[DD-PBE0 on HSE06 geometries] wurtzite AlN [P63mc], nearest-neighbor Y_Al–Mg_Al pair, charge +1, spin 1, about C1 symmetry, nucleus: Al with 4 N at 1.86 to 1.90 Å, 3.66 Å from the atom with the most spin (remark: the isotropic part lacks core polarization): ²⁷Al isotropic hyperfine coupling constant = -13.4 MHz, ²⁷Al anisotropic hyperfine constant b (A∥ = a + 2b) = 0.42 MHz